Calculated properties

diamond cubic Si (Fd-3m), S on Si's site next to Sb on Si's site, charge 0, spin 1/2, about C3v symmetry by HSE06 (remark: the cell is far too small for this state) → spin population summed over all S atoms 0.03 electrons, spin population summed over all Sb atoms 0.01 electrons, spin population summed over all Si atoms 0.96 electrons